At the GAM level, CoPt3Si8Ti2W2 (C2/m) shows an average DOS within approximately ±0.4 eV of the Fermi level of 0.466 states/eV per atom. At the AM05 level, S3Se3Sn4Zn2 (C2/m) (under 1.5 GPa) shows an average DOS within approximately ±0.4 eV of the Fermi level of 0.112 states/eV per atom. According to DFT (r2SCAN), FeLuNO (P4/mmm) (udud magnetic order) has an average DOS within approximately ±0.4 eV of the Fermi level of 0.477 states/eV per atom, a max. atomic spin moment m_s of 3.413 μ_B and a total energy with respect to the ferromagnetically initialised state of 138.6 meV per Fe atom. According to DFT-PBEsol, CoIr2Ru (Pmmm) (uud spin arrangement) (remark: doubtful) has an average DOS within approximately ±0.4 eV of the Fermi level of 1.191 states/eV per atom, a max. atomic spin moment m_s of 0.000 μ_B and an energy relative to the state initialized with parallel spins of 13.20 meV per Co atom. At the rMS-RPBEl level, AsRhSr (P2_13) shows an average DOS within approximately ±0.4 eV of the Fermi level of 0.323 states/eV per atom. According to mBEEF, Ca2NiO4 (I4/mmm) (ferromagnetic) has an average DOS within approximately ±0.4 eV of the Fermi level of 0.578 states/eV per atom and a max. atomic spin moment m_s of 0.330 μ_B. According to hybrid DFT (HSE06), cupric sulfide (P3m1) has an average DOS within approximately ±0.4 eV of the Fermi level of 0.645 states/eV per atom. At the DFT-PBEsol level, PdGe2 (Cmce) (+1.5% uniaxial strain along [001]) shows an average DOS within approximately ±0.4 eV of the Fermi level of 0.354 states/eV per atom, an elastic strain energy of 1.645 meV atom⁻¹ and a stress along the uniaxial loading direction (positive for tension) of 1.921 GPa. At the DFT (r2SCAN) level, Ti3Mo5 (Pbam) shows an average DOS within approximately ±0.4 eV of the Fermi level of 0.888 states/eV per atom and a ΔE relative to Cmmm of 34.13 meV atom⁻¹. At the HSE12s level, B2OTi3 (C2/m) shows an average DOS within approximately ±0.4 eV of the Fermi level of 0.186 states/eV per atom. At the DFT (r2SCAN) level, Al4As4GaInP2 (C2/m) shows an average DOS within approximately ±0.4 eV of the Fermi level of 0.354 states/eV per atom. At the DFT (LDA) level, Ge4Hf3Pt4 (Immm) shows an average DOS within approximately ±0.4 eV of the Fermi level of 0.336 states/eV per atom.